crystal, space group, case, functional, remark, result
InGaZnO₄ in the amorphous state, -, "O atom (bonded to 2 In and 2 Zn; 2.92 Å from the defect) at an O vacancy (charge +2; the missing O was bonded to 2 In, 1 Ga and 1 Zn; nearest metals In at 2.3 Å, Zn at 2.4 Å, In at 2.5 Å, Ga at 2.8 Å and Zn at 3.3 Å)", HSE06 on r²SCAN geometries, such values missed their lab check; a learned potential made the glass, ¹⁷O C_Q 2.78 MHz
polar o-Hf₀.₅Zr₀.₅O₂ with 12.5% of the cations replaced by Dy and 3.12% of the O sites left vacant as compensation, -, "stress-free, one Hf₁₄Zr₁₄Dy₄O₆₂ SQS, monodomain, 1 = long axis, 3 = polarization direction with fluorite as the nonpolar reference", r²SCAN+rVV10, -, C33 at fixed internal atomic coordinates 422 GPa
Cu2ScAl, Fm-3m, -, PBEsol + Boltzmann transport with electron-phonon scattering, the same calculation in r2SCAN missed its lab check on Hall coefficients for a constant mean free path, "ordinary R_H (295 K, B → 0) 0.447 ×10⁻¹⁰ m³/C; μ_Hall (T = 295 K, e-ph scattering only) 3.3 cm2/V·s"
nitrogen-decorated oxygen vacancy close to the a-Al₂O₃/bixbyite-In₂O₃(001) interface, -, at a depth of 2.4 Å from interface 1 in bixbyite In₂O₃, HISS, one site in one model; shallow levels aren't counted, most stable charge state for E_F at the bixbyite In₂O₃ VBM 3 e; stable charge state with the Fermi level at the conduction band minimum of bixbyite In₂O₃ -1 e
bixbyite indium sesquioxide, No. 206, "indium-site vacancy complexed with hydrogen in an interstitial position, charge -1, spin 1/2, on the In site with 6 O at a mean 2.19 Å, about C1 symmetry, nucleus: In with 6 O at 2.09 to 2.21 Å, 2.18 Å from the atom with the most spin", DD-PBE0 on HSE06 geometries, this charge is never the stable one, e²Qq/h of ¹¹⁵In -175 MHz; net unpaired spin inside the atomic Voronoi polyhedron -0.008 electrons
polar o-ZrO₂ with 6.25% of the cations replaced by Gd and 1.56% of the O sites left vacant as compensation, -, "biaxially strained (+2%) (001) film, single Zr₃₀Gd₂O₆₃ SQS, coherent polarization reversal through the tetragonal structure", DFT (LDA), "not checked against measurements; the tetragonal structure is no minimum here, so the path may pass by others", "polarization switching barrier 29.0 meV per formula unit; reaction energy of polarization switching, E_final − E_initial, without dopant rearrangement 12.7 meV per formula unit; spontaneous polarisation along c, taken as half the switched charge 45.5 μC cm⁻²"
LiIrIn₂, No. 225, -, TASK, not checked against measurements, ρλ at constant λ 9.77 ×10⁻¹⁶ Ω m²
BPSG dielectric containing three boron and two phosphorus atoms per 14 silicon atoms (represented by Si₂₈B₆P₄O₇₅), -, "one HF molecule, one amorphous cell, at its Si6B1O7 ring bottleneck, nearest atom 1.99 Å from the center in the gas-free matrix, minimum penetrant–matrix distance H–O 1.60 Å", PBE0-D3(BJ) on r²SCAN+rVV10 geometries, "not checked against measurements; the glass is a bond-switching model; for the intact gas, which may also react with the glass", "E_a for permeation (highest transition state on the easiest route through the glass vs. the free gas) 0.40 eV; diffusion activation energy E_D (maximum along the most favourable pathway through the glass, measured from the most stable site) 0.79 eV"
"Si0.5Ge0.5(100)-(2×1), with one H on each dimer atom", -, "etch step (*GeH)(*Si)2SiH + H2O(g) → (*Si)2SiH(OH) + *GeH2 (H2O breaking the Si-Ge dimer bond), at the Si that starts bonded to H at 1.49, Si at 2.35, Si at 2.36 and Ge at 2.46 Å, whose 2.46 Å bond breaks, 1.22 nm² cell", transition-state theory on rev-vdW-DF2//r²SCAN+rVV10, r2SCAN+rVV10 missed its lab check on barriers; one random arrangement of the alloy, "base-10 logarithm of the reaction rate in s⁻¹ per unoccupied site, starting from the gaseous reactant at 1 Torr and 25 °C -12.4; base-10 logarithm of the reaction rate in s⁻¹ per unoccupied site, starting from the gaseous reactant at 1 Torr and 250 °C -5.9; base-10 logarithm of the reaction rate in s⁻¹ per unoccupied site, starting from the gaseous reactant at 1 Torr and 600 °C -2.3; log10(k/s⁻¹) for barrier crossing from the adsorbed state at 25 °C -6.0"
gas-phase reaction SiBr(CH3)3 → Si(CH3)3 + Br, -, -, rev-vdW-DF2//PBE0-D3(BJ), not checked against measurements, enthalpy of reaction at 298 K 406.7 kJ mol⁻¹
W(110) (clean surface), -, "reaction [C2H3O2]* + Ta(NMe2)5 → NMe2* + [C2H3O2]Ta(NMe2)4* (Ta(NMe2)5 = pentakis(dimethylamido)tantalum) at a full inhibitor layer of acetic acid (bound by AcOH → C2H3O2* + ½ H2; 7.4 per nm²), A = 1.48 nm² per cell", r²SCAN+rVV10, "not checked against measurements; a surface atom is drawn up, over an unknown barrier; from a constrained structure, not a true saddle", transition-state energy referenced to the reactants at infinite separation 7.44 eV; surface reaction barrier starting from the adsorbed state 8.09 eV
Au 6-atom cluster on the bare (001) face of tetragonal W₂N (β-Mo₂N-type), -, "lowest total energy among the structures sampled, no cluster-surface reaction", RPBE, "the same calculation in r2SCAN+rVV10 missed its lab check; the surface is metastable, as it has a lower form; the flat form isn't level", "average adatom–adatom binding energy per atom of the cluster, isolated-adatom reference (positive = attractive) -0.17 eV; reaction energy for cluster(N) → cluster(N−1) + isolated adatom, all adsorbed -0.57 eV; formation energy per atom relative to the bulk metal -0.48 eV; E_b/n relative to isolated gas-phase atoms (positive = bound) 2.94 eV; reaction energy for dissociation into adsorbed fragments of 3 and 3 atoms 0.25 eV"
β-gallia, No. 12, "substitutional technetium impurity at the gallium site, energetically preferred configuration in each charge state", DFT (r2SCAN), the supercell may bias an open shell's anisotropy; not checked against measurements, "lowest eigenvalue of the elastic dipole tensor in charge state +1, with the Fermi level at the VBM (positive for lattice expansion) 3.0 eV; elastic dipole tensor, middle principal component, q = +1, E_F at VBM, positive if the defect expands the lattice 5.0 eV; largest elastic dipole eigenvalue at charge +1, Fermi energy at the valence-band maximum (positive if the lattice expands) 5.4 eV"
2H-MoS2, P63/mmc, Sn on Mo's site, r²SCAN+rVV10 with HSE06 band edges, -, highest stable defect charge state 0.00 e; lowest stable net charge -2 e
amorphous phase of In-Ga-Zn-O with 5:1:3 cation stoichiometry, -, "Ga atom (bonded to 4 O; 3.47 Å from the defect) at interstitial H (charge +1; as a hydroxyl; nearest metals Ga at 2.4 Å, Zn at 2.5 Å, Zn at 2.6 Å, Zn at 3.1 Å and Ga at 3.2 Å)", LAK on r²SCAN geometries, such values missed their lab check; a learned potential made the glass; includes a lasting rearrangement of the glass, C_Q (e²qQ/h) of ⁷¹Ga 19.1 MHz
clean α-Al₂O₃(0001), -, "surface Al atom (bonded to 3 O, and to Cl of the adsorbate; 0.7 Å above the adsorbate-free surface's top heavy atom) beside intact adsorbed MoOCl4, surface coverage 0.73 nm⁻²", r²SCAN ΔSCF on r²SCAN+rVV10 geometries, "its lab check passed, but had no case like this; partly dissociated, with a bond stretched by over 18%; a bond of the surface opens", ΔBE(Al 2p3/2) vs. the substrate peak 0.58 eV; Al 2p3/2 BE shift from the substrate line (initial-state part only) 0.43 eV; relaxation contribution to the Al 2p3/2 chemical shift with respect to the substrate peak 0.15 eV